Simulation summary

Formula, Case, Functional, Remark, Solution energy (taking up bixbyite Sc2O3 and giving off rutile GeO2) [eV per Sc]
isolated slab of 6 cation layers cleaved from bulk rutile GeO2 (P42/mnm) along the (110) plane, "2 × 1 lateral supercell, no passivation, Sc_Ge ×2 and V_O ×1 per 36 Å² cell, dopants in the mid-slab layers", one-shot HSE06 on r2SCAN+rVV10 orbitals and geometries, not checked against measurements, 1.396